{"formula": "amorphous SiO2 carrying 2.1 O-bound trimethylsilyl groups and 2.1 OH on each square nanometer", "case": "etch step (*O)3Si(OSi(CH3)3) + HF(g) + NH3(g) → (*O)3SiF + NH3(g) + Si(CH3)3(OH)(g) (HF replacing OSi(CH3)3, with NH3 as the proton's relay), reacting Si initially has O nearest neighbors at 1.59, 1.61, 1.65 and 1.65 Å and loses its bond to the one at 1.59 Å, 1.45 nm² cell", "xc": "rev-vdW-DF2//r²SCAN+rVV10", "remark": "not checked against measurements; one patch of a glass that a learned potential made; one site of one small amorphous model", "co-adsorption energy of both molecules before reaction (negative if bound) [eV]": -1.46, "reaction energy (from the separated reactants to the separated products) [eV]": 0.06, "reaction energy (from the separated reactants to the adsorbed products, before desorption) [eV]": -0.65, "desorption energy of both gaseous products [eV]": 0.71}
{"formula": "Si3N4 (amorphous, surface F: 4.3 nm⁻², surface NH: 4.3 nm⁻²)", "case": "etch step (*N)SiF3 + HF(g) + HF(g) → *NH + HF(g) + SiF4(g) (HF breaking the last Si-N back bond, with a second HF as the proton's relay; once the site has reacted with 2 HF), at the Si atom initially coordinated to three F at 1.57, 1.57 and 1.58 Å and one N at 1.68 Å, breaking the 1.68 Å bond, 1.16 nm² supercell", "xc": "RPBE//r²SCAN+rVV10", "remark": "not checked against measurements; a proton is already shared or passed in the adsorbed state; one patch of a glass that a learned potential made; one site of one small amorphous model; the reference surface relaxed to a lower form; the surface is metastable, as it has a lower form", "co-adsorption energy of both molecules before reaction (negative if bound) [eV]": -0.58}
{"formula": "H-terminated Si0.5Ge0.5(100)-(2×1) with one H per dimer atom", "case": "etch step (*Ge)(*Si)Si(OH)2 + H2O(g) + H2O(g) → (*Si)Si(OH)3 + *GeH + H2O(g) (H2O breaking the Si-Ge back bond, with a second H2O as the proton's relay; once the site has reacted with 1 H2O), reacting Si with initial Si–O 1.64, 1.65 Å, Si–Si 2.36 Å and Si–Ge 2.40 Å, 2.40 Å bond cleaved, 1.22 nm² supercell", "xc": "r²SCAN+rVV10", "remark": "not checked against measurements; one random arrangement of the alloy", "co-adsorption energy of both molecules before reaction (negative if bound) [eV]": -1.10, "reaction energy (from the separated reactants to the separated products) [eV]": -0.70, "reaction energy (from the separated reactants to the adsorbed products, before desorption) [eV]": -1.04, "desorption energy of the gaseous product [eV]": 0.35}
{"formula": "Ge(111), with one H on each top Ge atom", "case": "etch step (*Ge)GeH2(OH) + HF(g) + H2O(g) → *GeH + GeH2F(OH)(g) + H2O(g) (HF breaking the last Ge-Ge back bond, with H2O as the proton's relay), 1.25 nm² cell", "xc": "HSE06-D3(BJ)//r²SCAN+rVV10", "remark": "not checked against measurements", "co-adsorption energy of both molecules before reaction (negative if bound) [eV]": -1.00, "reaction energy (from the separated reactants to the separated products) [eV]": 0.13, "reaction energy (from the separated reactants to the adsorbed products, before desorption) [eV]": -0.45, "desorption energy of both gaseous products [eV]": 0.58}
{"formula": "a-Si2N2O (1.7 NH2 nm⁻², 3.4 OH nm⁻², 3.4 NH nm⁻²)", "case": "etch step (*N)(*O)2SiF + HF(g) + NH3(g) → (*N)(*O)SiF2 + *OH + NH3(g) (HF breaking the Si-O back bond, with NH3 as the proton's relay), reacting Si with initial Si–F 1.59 Å, Si–O 1.62 and 1.62 Å and Si–N 1.70 Å, 1.62 Å bond cleaved, 1.18 nm² supercell", "xc": "rev-vdW-DF2//r²SCAN+rVV10", "remark": "not checked against measurements; a proton is already shared or passed in the adsorbed state; one patch of a glass that a learned potential made; one site of one small amorphous model; the surface is metastable, as it has a lower form", "co-adsorption energy of both molecules before reaction (negative if bound) [eV]": -1.66}
{"formula": "slab of Si(111) whose top-layer atoms are each capped with one H", "case": "etch step (*Si)GeH2(OH) + HF(g) + H2O(g) → *SiH + GeH2F(OH)(g) + H2O(g) (HF breaking the last Ge-Si back bond, with H2O as the proton's relay), 1.15 nm² surface cell", "xc": "rev-vdW-DF2//r²SCAN+rVV10", "remark": "not checked against measurements; the reference surface relaxed to a lower form", "co-adsorption energy of both molecules before reaction (negative if bound) [eV]": -0.94, "reaction energy (from the separated reactants to the separated products) [eV]": -0.17, "reaction energy (from the separated reactants to the adsorbed products, before desorption) [eV]": -0.65, "desorption energy of both gaseous products [eV]": 0.48}